Simulation summary

## bare Si(001)-2×1 surface, reaction SnH4(g) → SnH3* + H* (dissociative adsorption) at the two atoms of one dimer (bare Ge and bare Ge), 2.36 nm² simulation cell
rev-vdW-DF2//r2SCAN+rVV10 results
remark: not checked against measurements
adsorption energy prior to reaction, negative for binding: -0.50 eV
energy of the product relative to the separated reactants: -1.70 eV